Simulation summary

Crystal; Space group; System; Functional; Remark; Substitution energy E_sub [eV]
Ba2Se3; I41md; As substituting for Se (5-fold site), 1 in 18; MACE-MPA-0 (machine-learned potential); -; 1.24
Al5NAs3Sb; P1; Si substituting for Sb, 1 in 4; DFT (r2SCAN); doubtful: it includes the strain energy of another functional's geometry; 0.68